At the rev-vdW-DF2 level, Ti(CH3NCH2)(N(CH3)2)3 adsorbed on Si-terminated C49-TiSi2(021) (axes a < c < b) shows a shortest bond from adsorbate Ti to surface Si of 3.08 Å, a shortest bond from adsorbate Ti to surface Ti of 3.19 Å, a shortest bond from adsorbate C to surface Si of 1.94 Å, a shortest bond from adsorbate N to surface Si of 1.84 Å, a longest Ti-N bond length within the adsorbate of 2.33 Å and a longest C-N bond length within the adsorbate of 1.49 Å.
At the HSE06 ΔSCF on r²SCAN+rVV10 geometries level, a C atom (in C5H7O2; bonded to O and 2 C; one of 2 alike) of reacted acetylacetone (enol) (split into C5H7O2 (on Hf) and H (on O)) on hydroxylated monoclinic HfO2(001), with 7.6 bridging OH per nm² (coverage 0.95 per nm²) (remark: its lab check passed, but had no case like this; other products may be lower) shows a core-level C 1s binding energy (from the vacuum level of the adsorbate-free surface, calibrated to one measured line) of 292.09 eV.
According to ωB97M-V//ωB97X-D3(BJ), the gas-phase dissociative electron attachment e⁻ + Ru(EtCp)(CO)2 → Ru(EtCp)(CO)⁻ + CO (remark: not checked against measurements) has a thermochemical threshold energy at 0 K of 1.05 eV.
At the r²SCAN on r²SCAN+rVV10 geometries level, the reaction Ta-N + HF → Ta-F + H-N of one molecule with one Ta-N bond in Ta₃N₅ (amorphous) (representative scissile bond of 1.91 Å, attacked Ta center 5-fold coordinated by N, departing N 3-fold by Ta, angled 118° and 127° from that bond) (remark: the same calculation in r2SCAN+rVV10 missed its lab check on reaction energies; a learned potential made the glass; other bonds change too; the search is unsure in glasses with a metal; the molecule splits at another bond first; the attacked bond doesn't fully break) shows a reaction energy (from the free gas and the empty glass, negative if favourable) of -0.03 eV.
According to ωB97M-V without VV10//ωB97X-D3(BJ), gaseous MoCl5(SMe) (name: pentachloro(methanethiolato)molybdenum) (remark: not checked against measurements; spin-contaminated) has a mean static electronic polarizability of 24.1 Å³.
According to DFT-r2SCAN, an O vacancy capturing one H in amorphous Ga-Zn-O (Ga:Zn = 1:5) (charge state +1, H bonded to Ga (1.64 Å) and Zn (1.72 Å), closest O 2.56 Å away from H) (remark: a learned potential made the glass; this method's wavenumbers just missed their lab check) has a highest harmonic wavenumber of H of 1695 cm-1 and a Bader charge of H of -0.45 e.
At the transition-state theory on optB88-vdW//r²SCAN+rVV10 level, the reaction Si-H* + SiH3Cl → Si-Cl* + SiH4 on H-passivated Si(100)-2×1 with each dimer atom bonded to one H (1.18 nm² surface unit cell, gas-phase pressure of 10 Pa) (remark: not checked against measurements) shows a log10 of the rate constant of desorption of the gaseous product in s⁻¹ (250 °C) of 12.7.
According to LDA on rescaled PBEsol geometries, a (375)-oriented surface of TiN (Fm-3m) (unreconstructed, vicinal to N-ended (111), second lowest-energy edge termination in PBEsol at midway chemical potentials, whose least coordinated atom is N with 2 neighbours, stoichiometric) (remark: not checked against measurements) has a work function of 6.6 eV. In experiments on TiN (Fm-3m), the work function is 3.74 eV.